titanium gold boride (TiAuB) (space group P-3m1) by DFT (r2SCAN) => mean atomic volume 13.0 Å³/atom
Gd8Lu4Al17Si3O45N3 (space group P1) by DFT (r2SCAN) => bulk modulus B 189 GPa
CdSiTe3 (space group C2221) by r2SCAN+rVV10 => D_calc 5.14 g cm⁻³, signed distance to the hull of all other phases (positive above) 19 meV atom⁻¹, atomisation energy per atom 2.95 eV/atom
HgW2S4 (space group P-3m1) by DFT (r2SCAN) => mean atomic volume 20.2 Å³/atom
bismuth mercury sulfide (Bi2HgS4) (space group C2/m) by r2SCAN+rVV10 => calculated band-gap energy 1.44 eV
lithium aluminum tin sulfide (LiAlSn2S4) (space group P21) by HSE06+D3 => calculated direct band gap 2.14 eV, calculated electronic band gap E_g with SOC included 1.97 eV, D_calc 3.81 g cm⁻³, signed distance to the hull of all other phases (positive above) 80 meV atom⁻¹
Cs15Ca16PdI16Br32 (space group Cm) by r2SCAN0 => calculated band-gap energy 3.87 eV
silver magnesium aluminum sulfide (AgMgAlS3) (space group C2221) by hybrid DFT (HSE06) => calculated direct band gap 2.83 eV